Calculated properties

With r2SCAN+rVV10, we obtain for NH adsorbed on Ru(0001), with a full layer of H in fcc hollows (coverage 0.99 per nm², intact) (remark: at best metastable, as a reacted form is lower in r2SCAN+rVV10; a bond of the surface opens) a shortest bond from adsorbate N to surface Ru of 2.00 Å and a largest change in N-H bond length on adsorption of -0.025 Å.
With r2SCAN+rVV10, we obtain for N2 adsorbed on the clean RuAl(110) surface (coverage 1.00 per nm², intact) a shortest bond from adsorbate N to surface Ru of 1.97 Å and a largest change in N-N bond length on adsorption of 0.019 Å.
Calculations on NMe3 adsorbed on bare RuO2(110) (coverage 0.85 per nm², intact) with r2SCAN+rVV10 (remark: the slab's magnetism is unchecked; the slab's magnetism is probably much exaggerated) yield a shortest bond from adsorbate N to surface Ru of 2.30 Å, a largest change in C-N bond length on adsorption of 0.031 Å and a largest change in C-H bond length on adsorption of -0.011 Å.
Calculations on Me-amd adsorbed on Ru/Si-terminated CsCl-type RuSi(110) (Me-amd: N,N'-dimethylacetamidinate) with rev-vdW-DF2 yield a shortest bond from adsorbate N to surface Ru of 2.11 Å, a longest C-N bond length within the adsorbate of 1.47 Å and a C-C bond length within the adsorbate of 1.52 Å.